First-principles data

1. gas-phase dissociative electron attachment e⁻ + BEtCl2 → BCl2 + C2H5⁻: ωB97M-V//ωB97X-D3(BJ) (remark: not checked against measurements) thermochemical threshold energy at 0 K 4.71 eV
2. the gas-phase ion-pair formation e⁻ + CF2Br2 → CF2Br⁺ + Br⁻ + e⁻: r2SCAN-D4//ωB97X-D3(BJ) (remark: not checked against measurements) thermochemical threshold energy at 0 K 7.74 eV
3. the gas-phase dissociative electron attachment e⁻ + Mo(vinyl)F5 → Mo(vinyl)F4⁻ + F: ωB97M-V//ωB97X-D3(BJ) (remark: not checked against measurements) thermochemical threshold energy at 0 K 0.09 eV
4. the gas-phase dissociative electron attachment e⁻ + AlCl(NH2) → AlCl + NH2⁻: ωB97M-V//ωB97X-D3(BJ) (remark: not checked against measurements) thermochemical threshold energy at 0 K 1.63 eV
5. gas-phase dissociative electron attachment e⁻ + Hmmp → CH3OCHC(CH3)2OH⁻ + H, parent molecule: 1-methoxy-2-methyl-2-propanol: ωB97M-V//ωB97X-D3(BJ) (remark: not checked against measurements) thermochemical threshold energy at 0 K 3.69 eV
6. the gas-phase dissociative ionization e⁻ + TiCpBr2 → TiCpBr + Br⁺ + 2 e⁻: ωB97M-V//ωB97X-D3(BJ) (remark: not checked against measurements) thermochemical threshold energy at 0 K 15.29 eV
7. formation of the TaBr⁺/Br⁻ ion pair in electron collisions with free TaBr₂ molecules: PBE0-D3(BJ)//ωB97X-D3(BJ) (remark: not checked against measurements; a ground state's spin is unsure) thermochemical threshold energy at 0 K 8.54 eV
8. electron-impact ion-pair formation from gas-phase SnCl₃(OCH₂CF₃) yielding SnCl₃⁻ and rearranged OCH₂CF₃⁺: PBE0-D3(BJ)//ωB97X-D3(BJ) (remark: not checked against measurements) thermochemical threshold energy at 0 K 6.89 eV
9. gas-phase electron-impact dissociative ionization e + HfCl₃(NC₄H₈) → HfCl₂(NC₄H₈)⁺ + Cl + 2e, ligand: pyrrolidino: r2SCAN-D4//ωB97X-D3(BJ) (remark: not checked against measurements) thermochemical threshold energy at 0 K 12.01 eV
10. gas-phase electron-impact dissociative ionization e + WHF₃ → WHF₂⁺ + F + 2e: r2SCAN-D4//ωB97X-D3(BJ) (remark: not checked against measurements) thermochemical threshold energy at 0 K 13.79 eV
11. gas-phase electron-impact dissociative ionization e + NbO(OH)₂ → NbO(OH)⁺ + OH + 2e: B2GP-PLYP-D3(BJ)//ωB97X-D3(BJ) (remark: not checked against measurements) thermochemical threshold energy at 0 K 12.59 eV
12. gas-phase electron-impact dissociative ionization e + ZrClBr → ZrCl⁺ + Br + 2e: ωB97M-V//ωB97X-D3(BJ) (remark: not checked against measurements) thermochemical threshold energy at 0 K 11.14 eV
13. gas-phase dissociative electron attachment e⁻ + C6H5I → Ph⁻ + I, parent molecule: iodobenzene: ωB97M-V//ωB97X-D3(BJ) (remark: not checked against measurements) thermochemical threshold energy at 0 K 1.70 eV
14. formation of the SiH₃⁺/F⁻ ion pair in electron collisions with free SiH₃F molecules: B2GP-PLYP-D3(BJ)//ωB97X-D3(BJ) (remark: not checked against measurements) thermochemical threshold energy at 0 K 11.06 eV
15. formation of the WF₃⁺/Cl⁻ ion pair in electron collisions with free WF₃Cl molecules: B2GP-PLYP-D3(BJ)//ωB97X-D3(BJ) (remark: not checked against measurements; a ground state's spin is unsure) thermochemical threshold energy at 0 K 8.81 eV
16. gas-phase ion-pair formation e⁻ + TaCl3(NMe2) → TaCl3⁺ + NMe2⁻ + e⁻: r2SCAN-D4//ωB97X-D3(BJ) (remark: not checked against measurements) thermochemical threshold energy at 0 K 10.76 eV